DFT results

| Crystal | Space group | Functional | Density of states at the Fermi level [per eV per atom] |
|---|---|---|---|
| Rh4TiLa2Ge3 | P-4m2 | r2SCAN | 0.52 |